DFT results

ScRhPt2 (#123) by OFR2 → density of states within about 0.2 eV of the Fermi level 0.826 states/eV per atom, mean Fermi velocity 4.307 10⁵ m/s
trigonal GeSe$_2$ (P$\bar{3}$m1, #164) by LDA → volume 21.6 Å³/atom